crystal	symmetry	system	theory	result	measured
MnAl intermetallic	Pm$\bar{3}$m, no. 221	(001) biaxial strain, ε = +2.4%	LDA (VWN)	density of states N(E) averaged over approximately E$_{F}$ ± 0.2 eV 0.965 states/eV per atom; mean carrier speed at the Fermi energy 2.823 10⁵ m/s; spin polarization near the Fermi level -78.98 %; max. atomic spin moment m$_{s}$ 1.784 μB	unstrained MnAl (τ, P4/mmm): ordered moment = 1.94 μB (for Mn)
BaMg$_{2}$LaFe intermetallic	P4/mmm, no. 123	-	DFT (LDA)	density of states N(E) averaged over approximately E$_{F}$ ± 0.2 eV 0.920 states/eV per atom	-
AuGaTeSe	P4mm	on the lattice of AuInTeSe	DFT-PBEsol	density of states N(E) averaged over approximately E$_{F}$ ± 0.2 eV 0.455 states/eV per atom	-
Sc$_{3}$CoIn intermetallic	P6$_{3}$/mmc, no. 194	uniaxial strain ∥ [1$\bar{1}$00]: -1.6%	r2SCAN-L	density of states N(E) averaged over approximately E$_{F}$ ± 0.2 eV 0.938 states/eV per atom	-
PdS2	Pnnm	+1.2% biaxial strain in the (100) plane	DFT-HSE06	density of states N(E) averaged over approximately E$_{F}$ ± 0.2 eV 0.367 states/eV per atom	-
Sc$_{2}$CdGa$_{2}$ intermetallic	P4/mbm, no. 127	-	HISS	density of states N(E) averaged over approximately E$_{F}$ ± 0.2 eV 0.431 states/eV per atom	-
NiSi$_{2}$P$_{3}$	Imm2, no. 44	-	DFT-r2SCAN	density of states N(E) averaged over approximately E$_{F}$ ± 0.2 eV 0.217 states/eV per atom	-
iron cobalt silicide FeCo$_{3}$Si$_{2}$	C2/m, no. 12	-	PBEsol+SOC	density of states N(E) averaged over approximately E$_{F}$ ± 0.2 eV 0.914 states/eV per atom; max. atomic spin moment m$_{s}$ 2.407 μB; max. abs. orbital moment on a single atom 0.061 μB	-